| crystal | space group | system | functional | remark | result |
|---|---|---|---|---|---|
| H-covered Si(001)-2×1, with one C atom just under the site | - | reaction BH3(g) + H* → BH2* + H2(g) (exchange with a surface group; the two bonds swap partners) at a surface Si atom, 2.36 nm² cell | ωB97M-V//r2SCAN+rVV10 | not checked against measurements; a barrierless path may exist; a higher saddle may lie on the way; the saddle covers only a later part of the step; the saddle may be that of another motion | activation barrier (from the start of the path) 0.31 eV; transition-state energy (relative to the separated reactants) 0.01 eV; reverse barrier (from the adsorbed products) 0.12 eV |
| reaction Ni(EtCp)2(g) + 3 AlH(CH3)2(g) → NiAl(s) + 2 Al(CH3)3(g) + 2 cyclo[C(CHCH3)CHCHCHCH](g) + 5/2 H2(g) | - | - | r2SCAN+rVV10//rev-vdW-DF2 | this method missed its lab check, putting depositions too far uphill | electronic reaction energy -0.79 eV; reaction free energy with each gas at 1 bar (200 °C) -2.39 eV; reaction free energy with each gas at 1 bar (300 °C) -2.68 eV; reaction free energy with each gas at 1 bar (400 °C) -2.97 eV |
| amorphous HfO2 with 6.7 OH per nm² | - | reaction [C2H5O]* + HfCp(NMe2)3 → NMe2* + [C2H5O]Hf(C5H5)(NMe2)2 (HfCp(NMe2)3 = (cyclopentadienyl)tris(dimethylamido)hafnium) at a full inhibitor layer of ethanol (bound by EtOH + OH* → C2H5O* + H2O; 5.9 per nm²), 1.19 nm² cell, gas at 10 Pa | transition-state theory on HSE06-D3(BJ)//r2SCAN+rVV10 | not checked against measurements; a higher saddle may lie on the way; from a constrained structure, not a true saddle; in the adsorbed product the ligand only bridges to the surface; one patch of a glass that a learned potential made; the constraint may raise the top; with estimated vibrations | log10 of the net rate per site in s⁻¹, ignoring competing reactions (150 °C) -38.4; log10 of the net rate per site in s⁻¹, ignoring competing reactions (250 °C) -32.4; log10 of the net rate per site in s⁻¹, ignoring competing reactions (350 °C) -28.4 |
| Ge (Fd-3m) doped with 0.463 at.% substitutional Ga (2.0×10²⁰ cm⁻³) | - | periodic array of neutral dopants, at the undoped r2SCAN lattice, no spin-orbit coupling, conduction band edge taken at L | TASK on r2SCAN geometries | the same calculation in HSE06 missed its lab check; the band edge that is followed isn't the host's outermost in this method | calculated change in the band gap on doping (between the host-like band edges) -0.013 eV |
| bromellite (beryllium monoxide) | - | H at the O position, charge +1, no free-carrier scattering, 1e20 defects/cm³, averaged over directions | r2SCAN + T-matrix and Boltzmann transport | this method missed its lab check on dopants that give free carriers; the defect's scattering is probably a little low | lattice thermal conductivity at 300 K (free paths limited by boundaries to 20 nm) 43.8 W/(m K); lattice thermal conductivity at 300 K (free paths limited by boundaries to 100 nm) 94.0 W/(m K); lattice thermal conductivity at 300 K (free paths limited by boundaries to 1000 nm) 151 W/(m K) |
| wurtzite-type GaN with scandium substituted on 50% of the cation sites | - | (0001) film at +1% biaxial strain, one quasi-random Ga24Sc24N48 cell, uniform polarization reversal through the layered hexagonal structure | r2SCAN+rVV10 | not checked against measurements | switching barrier 127.1 meV per formula unit; energy of the reversed state relative to the start, with the dopants left in place 2.1 meV per formula unit |
| wurtzite-structure AlN containing 16.7 at.% magnesium and 16.7 at.% zirconium relative to total cations | - | (0001) film at +3% biaxial strain, one quasi-random Al32Mg8Zr8N48 cell, single domain | r2SCAN | not checked against measurements | elastic constant C11 275 GPa; elastic constant C12 114 GPa; elastic constant C13 116 GPa; elastic constant C33 162 GPa; elastic constant C44 115 GPa |
| RhSi | Pnma | Rh-Si divacancy | PBEsol | the same calculation in r2SCAN missed its lab check on diffusion in compounds | effective formation energy (stoichiometric crystal at 300 °C) 3.62 eV |
| layer of adsorbed SiH₃ on silicon-terminated TiSi₂ (111) with the C54 structure (Strukturbericht) | - | 1.36 nm² cell | optB88-vdW//rev-vdW-DF2 | not checked against measurements | mean formation energy per adsorbate (0.7 per nm², against SiH4(g) and H2(g)) -0.35 eV; mean formation energy per adsorbate (2.9 per nm², against SiH4(g) and H2(g)) -0.33 eV; mean formation energy per adsorbate (4.4 per nm², against SiH4(g) and H2(g)) -0.34 eV |
| Ga-Zn-O in the amorphous phase (Ga:Zn at. ratio 1:1) | - | H atom (neighbours Zn at 1.64 Å (which has 3 O), Zn at 1.66 Å (3 O); nearest O at 2.47 and 2.57 Å) at an O vacancy holding one H (charge -1; as H on metal; the missing O was bonded to 2 Ga and 2 Zn; nearest metals Ga at 1.3 Å, Zn at 1.8 Å, Zn at 2.1 Å, Zn at 3.2 Å and Zn at 3.4 Å) | LAK on r2SCAN geometries | such values missed their lab check, which had only other elements; a learned potential made the glass; metals trap two of the electrons, and in HSE06 such forms are almost never as stable as charge +1 | quadrupole coupling C_Q of ²H 0.074 MHz; field-gradient asymmetry η 0.37 |
| conversion of [CrO₂(O₂)(H₂O)] to [CrO(O₂)₂(H₂O)] in water with uptake of H₂O₂ and release of H₂O | - | ligand, in any protonation state: peroxide | r2SCAN-D4/SMD//B3LYP-D4 with no outer waters | not checked against measurements, and ωB97M-V/SMD's mean absolute error on binding constants is 8.1 log units | log10 of the equilibrium constant at 25 °C 7.6 |
| InGaZnO₄ quenched into the amorphous state at 3 K ps⁻¹ | - | metal with the most spin at an O vacancy (charge +1) | HSE06 on r2SCAN geometries | not checked against measurements; a learned potential made the glass; this method's Ga and In couplings were 30 to 70% too small in two measured radicals; the isotropic part lacks core polarization; such forms are almost never the stable ones; most sites may ionize in a larger cell | isotropic ¹¹⁵In hyperfine coupling (mean over 11 sites where that is In) 3655 MHz; isotropic ¹¹⁵In hyperfine coupling (lowest of 11 sites where that is In) 1550 MHz; isotropic ¹¹⁵In hyperfine coupling (highest of 11 sites where that is In) 6527 MHz; scatter (1σ) of the isotropic ¹¹⁵In hyperfine coupling (over 11 sites where that is In) 1470 MHz; isotropic ¹¹⁵In hyperfine coupling (mean over the 4 sites where it's bonded to 4 O) 3868 MHz; isotropic ¹¹⁵In hyperfine coupling (mean over the 6 sites where it's bonded to 5 O) 3034 MHz |